InGaZnO4 in the amorphous phase, O atom (bonded to 3 In and 1 Ga; 3.26 Å from the defect) at an O vacancy holding one H (charge +1; as H on metal; the missing O was bonded to 1 In, 2 Ga and 1 Zn; nearest metals Ga at 1.9 Å, Zn at 2.1 Å, In at 2.3 Å, Ga at 2.5 Å and Ga at 2.9 Å)
functional: r²SCAN
remark: such values missed their lab check; a learned potential made the glass
¹⁷O QCC (C_Q): 2.31 MHz
EFG tensor asymmetry: 0.82